r2SCAN+rVV10 run on clean Si(001)-(2×1) surface with one Ga substituted just below the reaction site, reaction BH3(g) → BH2* + H* (dissociative adsorption) at the two atoms of one dimer (bare Si and bare Si), 2.36 nm² cell finished: R(B-Si) in the transition-state geometry, new bond = 1.97 Å, R(H-Si) in the transition-state geometry, new bond = 1.52 Å, TS bond length of the B–H bond that is cleaved = 2.00 Å, lower bound on the magnitude of the imaginary frequency at the transition state = 238 cm-1
r2SCAN+rVV10 run on clean silicon (001) 2×1 surface under an equibiaxial in-plane strain of +3.0%, reaction BH3(g) → BH2* + H* (dissociative adsorption) at the two atoms of one dimer (bare Si and bare Si), 2.51 nm² cell finished: R(B-Si) in the transition-state geometry, new bond = 1.97 Å, R(H-Si) in the transition-state geometry, new bond = 1.52 Å, TS bond length of the B–H bond that is cleaved = 1.95 Å, lower bound on the magnitude of the imaginary frequency at the transition state = 263 cm-1